Computed values

HSE06 on r²SCAN geometries run on amorphous oxide of Ga and Zn in the atomic ratio 1:5, O atom (of a hydroxyl; neighbours Ga at 1.84 Å (which has 4 O), Zn at 2.03 Å (4 O); H at 0.987 Å; 0.99 Å from the defect) at interstitial H (charge +1; as a hydroxyl; nearest metals Zn at 2.3 Å, Zn at 2.4 Å, Zn at 2.4 Å, Ga at 2.6 Å and Zn at 3.1 Å) (remark: such values missed their lab check; a learned potential made the glass; includes a lasting rearrangement of the glass; the sign means little, as η is near 1) finished: ¹⁷O quadrupole coupling constant (C_Q) = -5.91 MHz, quadrupolar asymmetry parameter η_Q = 0.91